First-principles data

ScAuGe [P6₃mc], [112̄0] axis strained uniaxially by -0.5% | GGA-PBEsol | density of states within about 0.2 eV of the Fermi level 0.312 states/eV per atom | energy relative to the unstrained cell 0.178 meV/atom | uniaxial stress, positive in tension -0.627 GPa
CaCu₂Au₃ [P6/mmm] | r²SCAN+SOC | density of states within about 0.2 eV of the Fermi level 0.392 states/eV per atom
Mo3STe5 [P3m1] | DFT-LDA | density of states within about 0.2 eV of the Fermi level 0.405 states/eV per atom
W₂IrPt [Pmmm] | GGA-PBEsol | density of states within about 0.2 eV of the Fermi level 0.564 states/eV per atom | mean Fermi velocity 4.796 10⁵ m/s | shear modulus (Hill average) 192.4 GPa | Young's modulus (Hill average) 486.1 GPa | Drude plasma energy (mean over directions) 5.826 eV | resistivity times mean free path, ρλ (mean over directions) 9.539 10⁻¹⁶ Ω m²
Ta₂SiP [P4mm] | HSE12s | density of states within about 0.2 eV of the Fermi level 0.395 states/eV per atom | mean Fermi velocity 5.497 10⁵ m/s
PtAl₆Ge₂ [P6̄2m] | GGA-PBEsol | density of states within about 0.2 eV of the Fermi level 0.281 states/eV per atom | shear modulus (Hill average) 48.86 GPa | Young's modulus (Hill average) 125.1 GPa | elastic constant C11 171.0 GPa | elastic constant C12 72.57 GPa | elastic constant C13 53.79 GPa
HfMoC₂ [P6₃/mmc] | DFT-LDA | density of states within about 0.2 eV of the Fermi level 0.034 states/eV per atom
TiNbCuAl₃ [R3m] | DFT-LDA | density of states within about 0.2 eV of the Fermi level 0.625 states/eV per atom